Calculated properties

Calculations on Ca13Zn6 [Im-3] (spin polarisation off) with r2SCAN yield an energy of formation of -0.12 eV per atom. With r²SCAN+U, we obtain for Fe3VO6 [C2/m] an energy of formation of -1.84 eV per atom. Calculations on LiBaPb2MgF9 [Cm] with HSE06 yield an energy of formation of -3.10 eV per atom. With r²SCAN+rVV10, we obtain for Tl2MnO4 [Fddd] an energy of formation of -1.25 eV per atom.